1. Al at the Σ9 (111)/(-1-15)[1-10] asymmetric tilt grain boundary in fcc Cu, 1.0 solute atoms per nm²: RPBE (remark: the same calculation in r2SCAN missed its lab check; a lower structure may exist) impurity segregation energy at its preferred segregation site, relative to its preferred site in bulk copper (negative if bound) -0.09 eV